A Hf atom occupying a Zr lattice site in ZrNi3Ge2 [P63/mmc, hexagonal] (on 1 of 6 sublattice sites) was studied in PBEsol, where its substitutional energy equals 0.30 eV. Within r²SCAN+rVV10, Zn substituting for Fe in fcc Fe [Fm-3m] (1 in 27) is found to have a substitutional energy of -0.19 eV. Within HSE06, a Ca atom occupying a K lattice site in KLaO2 [P63/mmc, hexagonal] (on 1 of 8 sublattice sites) (remark: doubtful: it includes the strain energy of another functional's geometry) is found to have a substitutional energy of 0.83 eV. Ti substituting for Cr in Cr2Pd9Zn [P4/mmm] (1 in 8) was studied in PET-OMat-S (machine-learned potential) (remark: not the ground state), where its substitutional energy equals -2.40 eV. Within PBEsol, a Nb atom occupying a Hf lattice site in Ba3ScHf2O9 [P-3m1, trigonal] (on 1 of 4 sublattice sites) is found to have a substitutional energy of -0.58 eV. A Cr atom occupying an Al lattice site in τ-MnAl (on 1 of 16 sublattice sites) was studied in PET-OMat-S (machine-learned potential), where its substitutional energy equals 1.08 eV. A Eu atom occupying a Sr lattice site in Sr2RhPt3Si4 [P-4m2, tetragonal] (on 1 of 8 sublattice sites) was studied in MACE-MPA-0 (machine-learned potential), where its substitutional energy equals -0.38 eV. Within r2SCAN, a Ba atom occupying a Ta lattice site in TaB2 [P-3m1, trigonal] (on 1 of 18 sublattice sites) is found to have a substitutional energy of 7.60 eV. Sc substituting for Hf in HfO2 [Pca21] (1 in 8) was studied in LDA (remark: doubtful: it includes the strain energy of another functional's geometry), where its substitutional energy equals 2.75 eV. Cu substituting for Ru (site 3 of 3) in Ca2Ru3CoB4 [P-4m2] (1 in 12) was studied in r²SCAN+rVV10, where its substitutional energy equals 0.25 eV. An Au atom occupying a Pd lattice site in PdSn5 [Fmmm, orthorhombic] (on 1 of 4 sublattice sites) was studied in r2SCAN, where its substitutional energy equals 0.74 eV. A Ga atom occupying a Nb lattice site in t-LaNbO4 (on 1 of 8 sublattice sites) was studied in r²SCAN+D3(BJ)-ATM, where its substitutional energy equals 8.43 eV.